DFT results

crystal	space group	method	ratio of POP to total scattering rate for electrons in the pristine crystal at T = 300 K [%]	thermoelectric power factor (PF) anisotropy ratio, best/worst axis, with electron doping optimised for the best axis (AMSET, T = 300 K)	AMSET-calculated best-axis power factor (PF) at 300 K, maximized over electron concentration [μW/(cm K²)]	electron conductivity σ_n at 300 K (10¹⁹ electrons/cm³, AMSET) [S/cm]	AMSET carrier mobility at an n-type doping level of 10¹⁹ cm⁻³ and T = 300 K [cm2/V·s]
OsSbTe	P2_1/c	AMSET without the carriers' screening of phonons (r2SCAN's bands fitted to HSE06's, with spin-orbit coupling)	76	1.9	23.9	34	21